DFT results

1. non-crystalline In–Ga–Zn oxide with [In]:[Ga]:[Zn] = 1:3:6, O atom (bonded to 1 In and 2 Zn at 1.93 to 2.00 Å), undefected host, quenched structure no. 8: LAK on r2SCAN geometries (remark: such values missed their lab check; a learned potential made the glass) ¹⁷O C_Q 4.71 MHz
2. non-crystalline In–Ga–Zn oxide with [In]:[Ga]:[Zn] = 2:3:1, O atom (bonded to 2 Ga and 2 Zn; 3.40 Å from the defect) at an O vacancy (charge +2; the missing O was bonded to 2 In and 2 Zn; nearest metals In at 1.8 Å, Zn at 2.0 Å, Zn at 2.3 Å, In at 3.0 Å and Ga at 3.3 Å): HSE06 on r2SCAN geometries (remark: such values missed their lab check; a learned potential made the glass) ¹⁷O C_Q 3.07 MHz
3. amorphous In-Ga mixed oxide with a molar In-to-Ga ratio of 3:1, O atom (bonded to 4 In; 3.84 Å from the defect) at interstitial H (charge +1; as a hydroxyl; nearest metals In at 2.6 Å, In at 2.6 Å, In at 2.6 Å, In at 2.8 Å and In at 3.2 Å): r2SCAN (remark: such values missed their lab check; a learned potential made the glass; includes a lasting rearrangement of the glass; the sign means little, as η is near 1) ¹⁷O C_Q 3.39 MHz, ηQ 0.96
4. non-crystalline In–Ga–Zn oxide with [In]:[Ga]:[Zn] = 1:4:1, O atom (bonded to 1 In and 2 Ga; 3.61 Å from the defect) at an O vacancy holding one H (charge +1; as H on metal; the missing O was bonded to 1 In and 2 Ga; nearest metals Ga at 2.0 Å, In at 2.1 Å, Ga at 2.2 Å, Ga at 3.1 Å and In at 3.6 Å): r2SCAN (remark: such values missed their lab check; a learned potential made the glass) ¹⁷O C_Q 4.59 MHz, ηQ 0.67
5. amorphous Ga-Zn mixed oxide with a molar Ga-to-Zn ratio of 2:1, O atom (bonded to 3 Ga; 3.66 Å from the defect) at an O vacancy holding two H (charge +2; as one H on metal and a hydroxyl; the missing O was bonded to 2 Ga and 2 Zn; nearest metals Ga at 1.9 Å, Zn at 1.9 Å, Ga at 2.4 Å, Zn at 2.5 Å and Zn at 3.3 Å): r2SCAN (remark: such values missed their lab check; a learned potential made the glass) ¹⁷O C_Q 5.08 MHz, ηQ 0.77
6. amorphous In-Ga oxide (In:Ga = 1:5), O atom (bonded to 1 In and 2 Ga; 3.04 Å from the defect) at interstitial H (charge +1; as a hydroxyl; nearest metals Ga at 2.4 Å, Ga at 2.5 Å, Ga at 2.7 Å, Ga at 2.7 Å and In at 3.5 Å): r2SCAN (remark: such values missed their lab check; a learned potential made the glass; includes a lasting rearrangement of the glass) ¹⁷O C_Q 4.46 MHz, ηQ 0.12
7. non-crystalline In–Ga–Zn oxide with [In]:[Ga]:[Zn] = 3:2:1, O atom (bonded to 3 In and 1 Ga; 3.31 Å from the defect) at an O vacancy (charge +2; the missing O was bonded to 1 Ga and 3 Zn; nearest metals Zn at 2.4 Å, Zn at 2.5 Å, Zn at 2.6 Å, Ga at 2.7 Å and In at 3.1 Å): LAK on r2SCAN geometries (remark: such values missed their lab check; a learned potential made the glass) ¹⁷O C_Q 3.44 MHz
8. amorphous In-Ga mixed oxide with a molar In-to-Ga ratio of 1:2, O atom (bonded to 1 In and 2 Ga; 3.08 Å from the defect) at an O vacancy (charge 0; the missing O was bonded to 3 Ga; nearest metals Ga at 1.4 Å, Ga at 1.6 Å, Ga at 2.3 Å, In at 3.2 Å and In at 3.7 Å): LAK on r2SCAN geometries (remark: such values missed their lab check; a learned potential made the glass; includes a lasting rearrangement of the glass) ¹⁷O C_Q 3.79 MHz